With PBEsol, we obtain for Pb2SnRuO6 (P4/mmm) (P = 12 GPa) a net spin moment of 0.09 Bohr magnetons per atom. Calculations on Fe2Co3Ni3 (Pmmm) (+4.5% biaxial strain in the (001) plane, other dimensions held) with PBEsol yield a net spin moment of 1.51 Bohr magnetons per atom. With PBE, we obtain for CaCu5-type YNi5 a net spin moment of 0.25 Bohr magnetons per atom. Calculations on MgMn9Zn2O16 (C2) with r2SCAN yield a net spin moment of 0.18 Bohr magnetons per atom. Calculations on Eu2Os3Al10 (P4/mbm) with PBE+U yield a net spin moment of 0.00 Bohr magnetons per atom. Calculations on an isolated sheet of MnPO3 with WC (remark: not the ground state) yield a net spin moment of 1.00 Bohr magnetons per atom. Calculations on a sheet of NiO with PBE+U (remark: doubtful: the run may have ended in a false, metastable or unconverged electronic or spin state) yield a net spin moment of 0.60 Bohr magnetons per atom. With r2SCAN, we obtain for Cs2VW5O18 (Cmmm) a net spin moment of 0.03 Bohr magnetons per atom. Experimentally, Fe0.25Ni0.75 (Pm-3m) at ambient pressure has a saturation moment per atom of 1.22 μB (single crystal, 300 K, atomically ordered, volume magnetization). Calculations on Ni3Fe (R-3m) (at 9 GPa) with WC yield a net spin moment of 1.07 Bohr magnetons per atom. Experimentally, Fe (Im-3m) has a saturation moment per atom of 2.2 μB (bcc, 0 K). Calculations on bcc Fe (Im-3m) with PBEsol yield a net spin moment of 2.10 Bohr magnetons per atom. When unstrained YFe2 (cubic, Fd-3m) is measured, the saturation moment per atom is 0.967 μB (magnetization). Calculations on YFe2 (P63/mmc) (biaxial ε∥ = +1.5%, (0001) plane) with PBE yield a net spin moment of 1.02 Bohr magnetons per atom. Calculations on Mg4MnO5 (R-3m) (-1.6% uniaxial strain along [0001]) with PBEsol+U yield a net spin moment of 0.50 Bohr magnetons per atom. Calculations on BaCaVO4 (I4mm) (in the unit cell of SrCaVO4) with r²SCAN+rVV10 yield a net spin moment of 0.13 Bohr magnetons per atom. Calculations on SrBaRhO4 (I4mm) (+2.4% biaxial strain in the (001) plane, other dimensions held) with PBEsol (remark: doubtful) yield a net spin moment of 0.12 Bohr magnetons per atom. With PBE, we obtain for CoAg (P-6m2) a net spin moment of 0.85 Bohr magnetons per atom. With PBEsol, we obtain for Rb2AuMnCl6 (P-3m1) a net spin moment of 0.41 Bohr magnetons per atom. With PBE, we obtain for CoSb2O6 (P42/mnm) a net spin moment of 0.35 Bohr magnetons per atom. Calculations on MnTiO2Br2 (Pmm2) (-1% biaxial strain in the (001) plane) with vdW-DF yield a net spin moment of 0.83 Bohr magnetons per atom. With WC, we obtain for La2TiVO6 (Fm-3m) a net spin moment of 0.16 Bohr magnetons per atom. Calculations on SmTe (P63/mmc) (started as wurtzite) with PBE yield a net spin moment of 3.00 Bohr magnetons per atom. As measured, unstrained FeB (Pnma) has a saturation moment per atom of 0.56 μB (extrapolated to 0 K). Calculations on FeB (Pnma) (-1% uniaxial strain along [001]) with PBEsol yield a net spin moment of 0.55 Bohr magnetons per atom. As measured, unstrained CoFe (ordered CsCl type, Pm-3m) has a saturation moment per atom of 2.5 μB (298 K, atomically ordered, approximate value). Calculations on alpha′-CoFe (-1% [110] uniaxial strain) with RPBE yield a net spin moment of 2.32 Bohr magnetons per atom. With r2SCAN, we obtain for KFeTe2 (C2/c) a net spin moment of 0.00 Bohr magnetons per atom. With r2SCAN, we obtain for Mn2Ge2O7 (C2/m) a net spin moment of 0.73 Bohr magnetons per atom. Calculations on MnHg (P4/mmm) (in the unit cell of PdHg) with PBEsol yield a net spin moment of 1.84 Bohr magnetons per atom. With PBE+U, we obtain for GdPt2Si2 (P4/nmm) a net spin moment of 1.47 Bohr magnetons per atom. Calculations on CrN (I4/mmm) (+2.4% (100) biaxial strain, out-of-plane dimension fixed) with PBEsol yield a net spin moment of 0.00 Bohr magnetons per atom. Calculations on MnFeTe2 (P-3m1) with r2SCAN yield a net spin moment of 1.26 Bohr magnetons per atom. Calculations on CsGaRe2O6 (P4/mmm) (+3.38% shear strain between [100] and [001]) with RPBE yield a net spin moment of 0.03 Bohr magnetons per atom. In experiments on Co (Im-3m), the saturation moment per atom is 1.41 μB (bcc). Calculations on Co (Im-3m) with PBEsol yield a net spin moment of 1.77 Bohr magnetons per atom. With r2SCAN, we obtain for MnPSe3 (C2/m) a net spin moment of 0.00 Bohr magnetons per atom. Calculations on FeCo3P4O16 (Pm) with r2SCAN yield a net spin moment of 0.04 Bohr magnetons per atom.